First-principles data

At the r2SCAN level, monoclinic NaTl₃Tc₂O₈ in C2/m shows an electrons per atom (filled shells, Tl 6s) of 1.8, a band centre from the Fermi level (filled shells, Tl 6s) of -4.99 eV, an electrons per atom (filled shells, Tl 6p) of 0.5, a band centre from the Fermi level (filled shells, Tl 6p) of -5.30 eV, an electrons per atom (filled shells, Tc 4d) of 4.5 and a band centre from the Fermi level (filled shells, Tc 4d) of -6.49 eV.
At the r2SCAN level, monoclinic La₄NiGe in C2/c shows an electrons per atom (filled shells, La 5d) of 2.3, a band centre from the Fermi level (filled shells, La 5d) of -1.49 eV, an electrons per atom (filled shells, La 4f) of 0.2, a band centre from the Fermi level (filled shells, La 4f) of -1.29 eV, an electrons per atom (filled shells, Ni 3d) of 8.8 and a band centre from the Fermi level (filled shells, Ni 3d) of -2.22 eV.
At the r2SCAN+rVV10 level, monoclinic La₃SbAsN in P2₁/m shows an electrons per atom (filled shells, Sb 5p) of 3.9, a band centre from the valence band top (filled shells, Sb 5p) of -1.42 eV, an electrons per atom (filled shells, As 4s) of 1.5, a band centre from the valence band top (filled shells, As 4s) of -9.85 eV, an electrons per atom (filled shells, As 4p) of 3.8 and a band centre from the valence band top (filled shells, As 4p) of -1.89 eV.
According to r2SCAN, orthorhombic Y₃Al₃Ge₂ in Cmcm has an electrons per atom (filled shells, Ge 4p) of 3.1 and a band centre from the Fermi level (filled shells, Ge 4p) of -3.35 eV.
At the r2SCAN level, hexagonal MgCu₂Ga in P6₃/mmc shows an electrons per atom (filled shells, Cu 3d) of 9.8, a band centre from the Fermi level (filled shells, Cu 3d) of -3.41 eV, an electrons per atom (filled shells, Ga 4s) of 1.5, a band centre from the Fermi level (filled shells, Ga 4s) of -6.62 eV, an electrons per atom (filled shells, Ga 4p) of 3.0 and a band centre from the Fermi level (filled shells, Ga 4p) of -3.24 eV.
At the r2SCAN level, trigonal MnNi₃Al₂ in P3̄m1 shows an electrons per atom (filled shells, Mn 3d) of 5.6, a band centre from the Fermi level (filled shells, Mn 3d) of -3.01 eV, an electrons per atom (filled shells, Ni 3d) of 8.9, a band centre from the Fermi level (filled shells, Ni 3d) of -2.47 eV, an electrons per atom (filled shells, Al 3p) of 2.6 and a band centre from the Fermi level (filled shells, Al 3p) of -4.25 eV.
According to r2SCAN, hexagonal La₂PtAl₃ in P6₃/mmc has an electrons per atom (filled shells, Al 3p) of 2.1 and a band centre from the Fermi level (filled shells, Al 3p) of -2.74 eV.
At the r2SCAN level, trigonal ZrGe₂O₆ in P3̄1m shows an electrons per atom (filled shells, O 2p) of 5.0 and a band centre from the valence band top (filled shells, O 2p) of -2.43 eV.
At the r2SCAN level, orthorhombic Zr₃PtS in Cmcm shows an electrons per atom (filled shells, Zr 4d) of 3.1, a band centre from the Fermi level (filled shells, Zr 4d) of -2.58 eV, an electrons per atom (filled shells, Pt 5d) of 8.8, a band centre from the Fermi level (filled shells, Pt 5d) of -4.20 eV, an electrons per atom (filled shells, S 3p) of 4.4 and a band centre from the Fermi level (filled shells, S 3p) of -6.11 eV.
At the r2SCAN level, rhombohedral Ca₂LaNi₂Pt₇ in R3̄m shows an electrons per atom (filled shells, Pt 5d) of 9.1 and a band centre from the Fermi level (filled shells, Pt 5d) of -3.51 eV.
At the r2SCAN+rVV10 level, monoclinic Ba₆Rh₂P in C2/m shows an electrons per atom (filled shells, Ba 5p) of 6.0, a band centre from the Fermi level (filled shells, Ba 5p) of -14.13 eV, an electrons per atom (filled shells, Rh 4d) of 9.1, a band centre from the Fermi level (filled shells, Rh 4d) of -1.76 eV, an electrons per atom (filled shells, P 3p) of 4.9 and a band centre from the Fermi level (filled shells, P 3p) of -2.23 eV.
According to r2SCAN, rhombohedral Cr₂RhC in R3m has an electrons per atom (filled shells, Cr 3d) of 5.0, a band centre from the Fermi level (filled shells, Cr 3d) of -2.78 eV, an electrons per atom (filled shells, Rh 4d) of 8.2, a band centre from the Fermi level (filled shells, Rh 4d) of -3.03 eV, an electrons per atom (filled shells, C 2p) of 3.2 and a band centre from the Fermi level (filled shells, C 2p) of -5.06 eV.